At the optB88-vdW level, GaAlCu2Cl8 (space group C2) (remark: doubtful: it relaxed to a cell whose proportions differ from the given one's by over 8%) shows an electron effective mass m* of 0.66 m0.
At the MS-B86bl level, Ti2HfN2 (space group Immm) shows a formation energy per atom of -1.45 eV/atom.
At the EAM (force field) level, Au2Pt (space group C2/m) (under uniaxial strain of +1.2% in the [100] direction) shows an average volume per atom of 17.3 A^3/atom.
At the PBEsol level, Rh2Nb (space group Cmcm) shows a density of states within about 0.2 eV of the Fermi energy of 0.948 states/eV per atom, an arithmetic mean of the Voigt and Reuss shear moduli of 93.84 GPa, an aggregate Young's modulus Y (VRH) of 251.1 GPa, an isotropic Poisson ratio (VRH) of 0.338, a polycrystalline P-wave velocity of 5.836 km s⁻¹ and a transverse acoustic velocity vT in polycrystalline form of 2.889 km s⁻¹.
At the PBEsol level, HfBaN2 (space group I-42d) shows a compression modulus of 89 GPa.
According to MS2, Al2Co3V (space group P4/mmm) has a net magnetization of 0.38 μB/atom.
According to optB88-vdW, WF5 (space group C2/c) has a density of states within about 0.4 eV of the Fermi energy of 0.642 states/eV per atom.
According to PET-OMAD-S (machine-learned potential), ZnHgBeSe3 (space group Imm2) has a lowest ω_opt(Γ) (< 0 if imaginary) of 31.27 1/cm, an average lattice thermal conductivity at 300 K of 2.229 W/mK and a directionally averaged lattice thermal conductivity at 300 K without isotope scattering of 2.279 W/mK.
At the PBEsol level, cubic perovskite YbCsCl3 (space group Pm-3m) (under uniaxial strain of +0.8% in the [110] direction) shows a density of 4.605 g/cm^3 and a mean lateral strain ε_lat of -0.244 %.
According to HISS, FeCsF6 (space group R-3m) has a harmonic average of the effective mass of holes over crystal directions of 5.714 m0, an arithmetic mean of the Voigt and Reuss shear moduli of 5.21 GPa, an aggregate Young's modulus Y (VRH) of 13.67 GPa, an elastic tensor component C11 of 21.46 GPa, an elastic tensor component C12 of 8.75 GPa and an elastic tensor component C13 of 5.83 GPa.
According to HSE06, Mo4RuNb (space group Cmm2) has an average volume per atom of 15.5 A^3/atom.
According to HSE06, SnPt2Rh (space group P4/mmm) (under uniaxial strain of -1.2% in the [110] direction) has an average volume per atom of 15.6 A^3/atom.
At the optB88-vdW+SOC level, VHfS2Se2 (space group P2/m) shows a density of states within about 0.4 eV of the Fermi energy of 0.540 states/eV per atom, a largest local magnetic moment (spin contribution) of 1.140 μ_B and a maximum absolute local orbital moment of 0.018 μ_B.
At the M05-2X level, BiNa3S4 (space group I-43m) shows a calculated band-gap energy of 4.47 eV.
According to r2SCAN, Ga4InAlPAs5 (space group Pmm2) has a formation energy per atom of -0.47 eV/atom.
At the SevenNet-0 (machine-learned potential) level, CdZr2C (space group P6_3/mmc) shows an average volume per atom of 18.5 A^3/atom.
According to Stillinger-Weber (force field), Zn3CdSe3Te (space group Cm) (under uniaxial strain of -1.5% in the [001] direction) has a lowest ω_opt(Γ) (< 0 if imaginary) of 70.22 1/cm.
At the PBEsol level, Au2GeSiS4 (space group Fmm2) (remark: doubtful) shows an average ε∞ of 11.41 and a long-wavelength refractive index n∞ averaged over polarisation directions of 3.378.
According to r2SCAN, Sn2O3 (space group P2_1/c) (-2.25% (001) biaxial strain) has a longest Sn bond length in the first coordination shell of 2.238 Å and a lattice strain Δd/d0 of the (001) planes of 1.804 %.
According to HSE06, Sn2Rh (space group I4/mcm) (+2% (001) biaxial strain) (remark: doubtful) has a strain energy per atom of 12.14 meV atom⁻¹.
According to mBEEF, Na3Ca3P2Sb (space group P-62m) (on the lattice of Na3Sr3P2Sb) has a calculated minimum direct energy gap of 1.213 eV.
According to LDA, SnSc2As (space group R-3m) has a density of states within about 0.2 eV of the Fermi energy of 0.387 states/eV per atom and an average band velocity magnitude at EF of 4.823 10⁵ m/s.
According to LDA, CdPb3Te4 (space group C2/m) has a lowest ω_opt(Γ) (< 0 if imaginary) of 40.83 1/cm.
According to PBEsol, ZnHg2Se3 (space group P3m1) (pressurized to 2 GPa) has an average volume per atom of 25.7 A^3/atom.